First-principles data

the gas-phase reaction BiH2 → BiH + H / a collision-limit estimate on CCSD(T)//PBE0-D3(BJ) (remark: not checked against measurements; spin-orbit coupling is treated only roughly) / log10 of the upper-bound first-order rate constant (s⁻¹) in the high-pressure limit at 200 °C -7.3 / log10 of the upper-bound first-order rate constant (s⁻¹) in the high-pressure limit at 300 °C -3.4 / log10 of the upper-bound first-order rate constant (s⁻¹) in the high-pressure limit at 400 °C -0.6
gas-phase reaction GaMe3(NH2Me) → GaMe3 + MeNH2 / a collision-limit estimate on r²SCAN-D4//PBE0-D3(BJ) (remark: not checked against measurements) / log10 of the upper-bound first-order rate constant (s⁻¹) in the high-pressure limit at 200 °C 9.2 / log10 of the upper-bound first-order rate constant (s⁻¹) in the high-pressure limit at 300 °C 10.7 / log10 of the upper-bound first-order rate constant (s⁻¹) in the high-pressure limit at 400 °C 11.7
gas-phase reaction V(SiMe3)4 → V(SiMe3)3 + SiMe3 / a collision-limit estimate on PBE0-D3(BJ) (remark: not checked against measurements) / log10 of the upper-bound first-order rate constant (s⁻¹) in the high-pressure limit at 200 °C 1.1 / log10 of the upper-bound first-order rate constant (s⁻¹) in the high-pressure limit at 300 °C 4.3 / log10 of the upper-bound first-order rate constant (s⁻¹) in the high-pressure limit at 400 °C 6.5
gas-phase reaction Co(CO)3 → Co(CO)2 + CO / a collision-limit estimate on ωB97M-V//PBE0-D3(BJ) (remark: not checked against measurements) / log10 of the upper-bound first-order rate constant (s⁻¹) in the high-pressure limit at 200 °C 5.4 / log10 of the upper-bound first-order rate constant (s⁻¹) in the high-pressure limit at 300 °C 7.4 / log10 of the upper-bound first-order rate constant (s⁻¹) in the high-pressure limit at 400 °C 8.9
gas-phase reaction [Hf(OEt)4]2 → 2 Hf(OEt)4 / a collision-limit estimate on ωB97M-V//PBE0-D3(BJ) (remark: not checked against measurements) / log10 of the upper-bound first-order rate constant (s⁻¹) in the high-pressure limit at 200 °C 5.5 / log10 of the upper-bound first-order rate constant (s⁻¹) in the high-pressure limit at 300 °C 8.7 / log10 of the upper-bound first-order rate constant (s⁻¹) in the high-pressure limit at 400 °C 10.9
gas-phase reaction MoO2Cl2(SMe2) → MoO2Cl2 + Me2S / a collision-limit estimate on ωB97M(2)//PBE0-D3(BJ) (remark: not checked against measurements) / log10 of the upper-bound first-order rate constant (s⁻¹) in the high-pressure limit at 200 °C 11.9 / log10 of the upper-bound first-order rate constant (s⁻¹) in the high-pressure limit at 300 °C 13.0
gas-phase reaction TeCl(NEt2) → TeCl + NEt2 / a collision-limit estimate on ωB97M(2)//PBE0-D3(BJ) (remark: not checked against measurements; spin-orbit coupling is treated only roughly) / log10 of the upper-bound first-order rate constant (s⁻¹) in the high-pressure limit at 200 °C -3.7 / log10 of the upper-bound first-order rate constant (s⁻¹) in the high-pressure limit at 300 °C 0.2 / log10 of the upper-bound first-order rate constant (s⁻¹) in the high-pressure limit at 400 °C 2.9
the gas-phase reaction SiI → Si + I / a collision-limit estimate on ωB97M-V//PBE0-D3(BJ) (remark: not checked against measurements) / log10 of the upper-bound first-order rate constant (s⁻¹) in the high-pressure limit at 200 °C -17.2 / log10 of the upper-bound first-order rate constant (s⁻¹) in the high-pressure limit at 300 °C -11.6 / log10 of the upper-bound first-order rate constant (s⁻¹) in the high-pressure limit at 400 °C -7.7
gas-phase reaction TiCl3(OMe) → TiCl3 + OMe / a collision-limit estimate on ωB97M(2)//PBE0-D3(BJ) (remark: not checked against measurements) / log10 of the upper-bound first-order rate constant (s⁻¹) in the high-pressure limit at 200 °C -25.7 / log10 of the upper-bound first-order rate constant (s⁻¹) in the high-pressure limit at 300 °C -17.9 / log10 of the upper-bound first-order rate constant (s⁻¹) in the high-pressure limit at 400 °C -12.5
the gas-phase reaction AlF3(NHMe2) → AlF3 + HNMe2 / a collision-limit estimate on ωB97M(2)//PBE0-D3(BJ) (remark: not checked against measurements) / log10 of the upper-bound first-order rate constant (s⁻¹) in the high-pressure limit at 200 °C -2.5 / log10 of the upper-bound first-order rate constant (s⁻¹) in the high-pressure limit at 300 °C 1.1 / log10 of the upper-bound first-order rate constant (s⁻¹) in the high-pressure limit at 400 °C 3.6
gas-phase reaction Ag(allyl) → Ag + allyl / a collision-limit estimate on PBE0-D3(BJ) (remark: not checked against measurements) / log10 of the upper-bound first-order rate constant (s⁻¹) in the high-pressure limit at 200 °C 3.0 / log10 of the upper-bound first-order rate constant (s⁻¹) in the high-pressure limit at 300 °C 5.2 / log10 of the upper-bound first-order rate constant (s⁻¹) in the high-pressure limit at 400 °C 6.7
gas-phase reaction Mo(NtBu)2(OiPr)2 → Mo(NtBu)2(OiPr) + OiPr / a collision-limit estimate on PBE0-D3(BJ) (remark: not checked against measurements) / log10 of the upper-bound first-order rate constant (s⁻¹) in the high-pressure limit at 200 °C -20.7 / log10 of the upper-bound first-order rate constant (s⁻¹) in the high-pressure limit at 300 °C -13.4 / log10 of the upper-bound first-order rate constant (s⁻¹) in the high-pressure limit at 400 °C -8.2
gas-phase reaction CrO2F2 → CrO2F + F / a collision-limit estimate on CCSD(T)//PBE0-D3(BJ) (remark: not checked against measurements; the program warned about an electronic state; a large T1 diagnostic) / log10 of the upper-bound first-order rate constant (s⁻¹) in the high-pressure limit at 200 °C -27.6 / log10 of the upper-bound first-order rate constant (s⁻¹) in the high-pressure limit at 300 °C -19.6 / log10 of the upper-bound first-order rate constant (s⁻¹) in the high-pressure limit at 400 °C -14.1
gas-phase reaction AlHI2 → AlI2 + H / a collision-limit estimate on ωB97M(2)//PBE0-D3(BJ) (remark: not checked against measurements) / log10 of the upper-bound first-order rate constant (s⁻¹) in the high-pressure limit at 200 °C -20.5 / log10 of the upper-bound first-order rate constant (s⁻¹) in the high-pressure limit at 300 °C -14.0 / log10 of the upper-bound first-order rate constant (s⁻¹) in the high-pressure limit at 400 °C -9.4
gas-phase reaction [AlMe2(SMe)]2 → 2 AlMe2(SMe) / a collision-limit estimate on ωB97M-V//PBE0-D3(BJ) (remark: not checked against measurements) / log10 of the upper-bound first-order rate constant (s⁻¹) in the high-pressure limit at 200 °C 2.1 / log10 of the upper-bound first-order rate constant (s⁻¹) in the high-pressure limit at 300 °C 5.4 / log10 of the upper-bound first-order rate constant (s⁻¹) in the high-pressure limit at 400 °C 7.6
gas-phase reaction InMe2(NHiPr) → InMe2 + NHiPr / a collision-limit estimate on r²SCAN-D4//PBE0-D3(BJ) (remark: not checked against measurements) / log10 of the upper-bound first-order rate constant (s⁻¹) in the high-pressure limit at 200 °C -9.8 / log10 of the upper-bound first-order rate constant (s⁻¹) in the high-pressure limit at 300 °C -4.5 / log10 of the upper-bound first-order rate constant (s⁻¹) in the high-pressure limit at 400 °C -0.9
gas-phase reaction Ti(OMe)3(OtBu) → Ti(OMe)2(OtBu) + OMe / a collision-limit estimate on CCSD(T)//PBE0-D3(BJ) (remark: not checked against measurements) / log10 of the upper-bound first-order rate constant (s⁻¹) in the high-pressure limit at 200 °C -24.5 / log10 of the upper-bound first-order rate constant (s⁻¹) in the high-pressure limit at 300 °C -16.7 / log10 of the upper-bound first-order rate constant (s⁻¹) in the high-pressure limit at 400 °C -11.3
gas-phase reaction TeMe(OtBu) → TeMe + OtBu / a collision-limit estimate on CCSD(T)//PBE0-D3(BJ) (remark: not checked against measurements; spin-orbit coupling is treated only roughly) / log10 of the upper-bound first-order rate constant (s⁻¹) in the high-pressure limit at 200 °C -6.1 / log10 of the upper-bound first-order rate constant (s⁻¹) in the high-pressure limit at 300 °C -1.8 / log10 of the upper-bound first-order rate constant (s⁻¹) in the high-pressure limit at 400 °C 1.3
the gas-phase reaction BCl3(NMe3) → BCl3 + NMe3 / a collision-limit estimate on r²SCAN-D4//PBE0-D3(BJ) (remark: not checked against measurements) / log10 of the upper-bound first-order rate constant (s⁻¹) in the high-pressure limit at 200 °C 6.1 / log10 of the upper-bound first-order rate constant (s⁻¹) in the high-pressure limit at 300 °C 8.3 / log10 of the upper-bound first-order rate constant (s⁻¹) in the high-pressure limit at 400 °C 9.9
gas-phase reaction BF3(NHMe2) → BF3 + HNMe2 / a collision-limit estimate on ωB97M(2)//PBE0-D3(BJ) (remark: not checked against measurements) / log10 of the upper-bound first-order rate constant (s⁻¹) in the high-pressure limit at 200 °C 5.5 / log10 of the upper-bound first-order rate constant (s⁻¹) in the high-pressure limit at 300 °C 7.8 / log10 of the upper-bound first-order rate constant (s⁻¹) in the high-pressure limit at 400 °C 9.3
the gas-phase reaction In(dmp) → In + dmp, dmp: 3-dimethylaminopropyl / a collision-limit estimate on PBE0-D3(BJ) (remark: not checked against measurements; spin-orbit coupling is treated only roughly) / log10 of the upper-bound first-order rate constant (s⁻¹) in the high-pressure limit at 200 °C -8.3 / log10 of the upper-bound first-order rate constant (s⁻¹) in the high-pressure limit at 300 °C -3.9 / log10 of the upper-bound first-order rate constant (s⁻¹) in the high-pressure limit at 400 °C -0.7
gas-phase reaction [BaCl2]2 → 2 BaCl2 / a collision-limit estimate on CCSD(T)//PBE0-D3(BJ) (remark: not checked against measurements) / log10 of the upper-bound first-order rate constant (s⁻¹) in the high-pressure limit at 200 °C -7.3 / log10 of the upper-bound first-order rate constant (s⁻¹) in the high-pressure limit at 300 °C -2.7 / log10 of the upper-bound first-order rate constant (s⁻¹) in the high-pressure limit at 400 °C 0.4
gas-phase reaction Ge(NMe2)3(OH) → Ge(NMe2)2(OH) + NMe2 / a collision-limit estimate on r²SCAN-D4//PBE0-D3(BJ) (remark: not checked against measurements) / log10 of the upper-bound first-order rate constant (s⁻¹) in the high-pressure limit at 200 °C -8.5 / log10 of the upper-bound first-order rate constant (s⁻¹) in the high-pressure limit at 300 °C -3.5 / log10 of the upper-bound first-order rate constant (s⁻¹) in the high-pressure limit at 400 °C 0.0
the gas-phase reaction SiH3(NsBu2) → SiH2(NsBu2) + H / a collision-limit estimate on PBE0-D3(BJ) (remark: not checked against measurements) / log10 of the upper-bound first-order rate constant (s⁻¹) in the high-pressure limit at 200 °C -22.0 / log10 of the upper-bound first-order rate constant (s⁻¹) in the high-pressure limit at 300 °C -15.2 / log10 of the upper-bound first-order rate constant (s⁻¹) in the high-pressure limit at 400 °C -10.4